## Cs2HfF6 [Fm-3m]
HSE06 results
crystal density: 4.523 g/cm3
average nearest-neighbour interatomic distance: 2.287 Å
a: 9.359 Å